TaCo2B4 [Immm]; r²SCAN; formation energy -0.48 eV/atom
LuScSe2 [R3m]; GGA-PBEsol; formation energy -1.67 eV/atom
Sn3S2Se [Cmcm]; GGA-PBEsol; formation energy -0.45 eV/atom
HfNbW2C4 [Cmmm]; r²SCAN; formation energy -0.36 eV/atom
MgY3N [Pm-3m]; GGA-PBEsol; formation energy -0.79 eV/atom
MgLaPd2Ge [I-4m2]; MACE-MPA-0 (machine-learned potential); formation energy -0.72 eV/atom
Cd3ZnSeTe3 [R3m]; r²SCAN; formation energy -0.60 eV/atom
NaMgSb [P4/nmm]; GGA-PBEsol; formation energy -0.51 eV/atom
Ag6CuNiIn4 [Cm]; GGA-PBEsol; formation energy -0.02 eV/atom
TaNbC [P31m]; SevenNet-0 (machine-learned potential); formation energy -0.55 eV/atom
Sc6Al2O [Fm-3m]; rev-vdW-DF2; formation energy -0.97 eV/atom
HfAuGa [F-43m]; r²SCAN; formation energy -0.57 eV/atom
GaP3 [R-3m]; GGA-PBEsol; formation energy -0.13 eV/atom
InCu4Sn [F-43m]; r²SCAN; formation energy 0.04 eV/atom
Mg3ZnSeTe3 [R3m]; GGA-PBEsol; formation energy -0.79 eV/atom
ScAlGa [I4/mmm]; r²SCAN; formation energy -0.59 eV/atom
Cs2Li4Br5Cl [I-42m]; PET-OMAD-S (machine-learned potential); formation energy -1.75 eV/atom
Sc4GaN5 [C2/m]; DFT-LDA (remark: doubtful: it includes the strain energy of another functional's geometry); formation energy -2.13 eV/atom
Cs3RbAu2As2 [Pm]; r2SCAN+SOC; formation energy -0.61 eV/atom
Sc2GaN3 [C2/m]; r²SCAN; formation energy -1.48 eV/atom
MgIn2P2 [P6_3/mmc]; HSE (remark: doubtful: it includes the strain energy of another functional's geometry); formation energy -0.36 eV/atom
CdHgZn2Se4 [P-42m]; HSE; formation energy -0.69 eV/atom
Hf2SnSSe5 [P3m1]; rev-vdW-DF2 (remark: doubtful: it includes the strain energy of another functional's geometry); formation energy -1.07 eV/atom
yttrium orthoniobate (YNbO4) [Cmcm]; GGA-PBEsol; formation energy -3.07 eV/atom